PBE0-D3(BJ)/SMD//B3LYP-D4 predicts that the aqueous cleavage of the Sn-N bond of SnF3-NHSn(OH)3 (a cluster model of the oxidised surface of a nitride of Sn) by HF with H3O⁺ (3 further explicit waters, etchant at 1 mol/L, its parts already together, a path on which the metal first binds the new group) (remark: this method missed its lab check; the change with temperature is unreliable; the metal has fewer neighbors than in many solids, so may react far more easily than its film; the metal may hold too few waters; ωB97M-V's barriers on metals are below measured ones; forms with a further bridge, which can be much lower, were left out) has a base-10 logarithm of the per-bond Eyring rate in s⁻¹ at 80 °C and a pre-associated etchant concentration of 1 mol L⁻¹ of -1.6.

ωB97M-V/C-PCM//B3LYP-D4 predicts that the aqueous oxidation of the Si-H bond of Si(OH)3-H by H2O2 with NH3 (3 further explicit waters, etchant at 1 mol/L, its parts already together, multistep oxidation) (remark: this method missed its lab check; the change with temperature is unreliable; probably too high, as this functional overestimates saddles with a long O-O bond) has a base-10 logarithm of the per-bond Eyring rate in s⁻¹ at 80 °C and a pre-associated etchant concentration of 1 mol L⁻¹ of -1.6.